{"formula": "Bi2La3Se", "sg": "Immm", "xc": "GGA-PBEsol", "remark": "without LO-TO splitting", "highest-frequency Γ mode without LO–TO splitting [1/cm]": 146}
{"formula": "In2Ga3AsBi4", "sg": "R3m", "case": "lattice fixed to that of In2Al3AsBi4", "xc": "MACE-MPA-0 (machine-learned potential)", "remark": "without LO-TO splitting", "highest-frequency Γ mode without LO–TO splitting [1/cm]": 187}
{"formula": "InCu", "sg": "P6_3/mmc", "case": "uniaxial [1-100] strain of +1.5%", "xc": "LDA", "electronic density of states near the Fermi level (within about 0.2 eV) [states/eV per atom]": 0.415, "Fermi velocity averaged over the Fermi surface [10⁵ m/s]": 10.61, "E(ε) − E(0) [meV per atom]": 0.323, "axial stress under uniaxial loading (tensile positive) [GPa]": 0.425}
{"formula": "Au2RhHf", "sg": "P4/mmm", "xc": "GGA-PBEsol", "bulk modulus B0 [GPa]": 200}
{"formula": "cubic perovskite NbBaO3", "xc": "GGA-PBEsol", "E_f [eV per atom]": -2.97}
{"formula": "Ti3B2", "sg": "P4/mbm", "xc": "GGA-PBEsol", "electronic density of states near the Fermi level (within about 0.2 eV) [states/eV per atom]": 1.094}
{"formula": "MgBa3O4", "sg": "Pm-3m", "xc": "HSE", "me* [m0]": 0.30}
{"formula": "Al5InP4As2", "sg": "P3m1", "xc": "r2SCAN50", "volume per atom [Å3/atom]": 21.6}
{"formula": "RhCuMnHf", "sg": "F-43m", "case": "lattice fixed to that of HfMnIrRh", "xc": "HSE", "net magnetization [Bohr magnetons per atom]": 1.20}
{"formula": "La2GaAl2Ge", "sg": "P-6m2", "case": "+0.5% biaxial strain in the (0001) plane", "xc": "r²SCAN", "lattice strain Δd/d0 of the (0001) planes [%]": -0.372}
{"formula": "Sc3Au2Zn", "sg": "P4/mmm", "xc": "HSE", "second-order elastic constant C33 [GPa]": 103.3, "second-order elastic constant C44 [GPa]": 62.61, "Poisson's ratio from the Hill-averaged bulk and shear moduli": 0.306, "isotropic aggregate VP [km s⁻¹]": 4.192, "S-wave velocity of the polycrystalline material [km s⁻¹]": 2.218, "Debye characteristic temperature from elastic data [K]": 275.1}
{"formula": "AgH4WNS4", "sg": "I-4", "xc": "HSE06+D3(BJ)", "calculated minimum direct band gap [eV]": 2.782}
{"formula": "ordered AlTeCl0.5Br0.5", "sg": "Cm", "xc": "rVV10", "E_f [eV per atom]": -0.91}
{"formula": "ordered Rb0.25K0.75IBr0.5Cl0.5", "sg": "P1", "xc": "PET-MAD-S 1.6 (machine-learned potential)", "volume per atom [Å3/atom]": 40.4}
{"formula": "PdCaF6", "sg": "Fm-3m", "case": "+2% equibiaxial strain in (111)", "xc": "r²SCAN", "εs": 4.5}
{"formula": "SnCu2Ni", "sg": "Amm2", "xc": "SOGGA", "electronic density of states near the Fermi level (within about 0.2 eV) [states/eV per atom]": 0.430}